## Be2SeTe (space group I-42d, tetragonal)
r2SCAN+D3(BJ) results
lowest optical-branch frequency at the BZ center (negative for an imaginary mode): 117.2 1/cm
mean electronic dielectric constant ε∞: 6.351
static refractive index n(0) averaged over directions: 2.520
signed birefringence (nε − nω): 0.004

## CdBeO2 (space group I-42d, tetragonal)
PBEsol results
lowest optical-branch frequency at the BZ center (negative for an imaginary mode): 118.7 1/cm
mean electronic dielectric constant ε∞: 4.758
static refractive index n(0) averaged over directions: 2.181
signed birefringence (nε − nω): -0.021